DFT results

With r²SCAN, we obtain for NbN [Fm-3m] (in tension along [111], other stresses relaxed) (remark: in r2SCAN the structure is unstable, or nearly so, even before it's strained) a distance between the Nb-N neighbours that the load stretches most (at 57.5% tensile strain) of 2.587 Å and a distance between the Nb-N neighbours that the load stretches most (at 60% tensile strain) of 2.611 Å.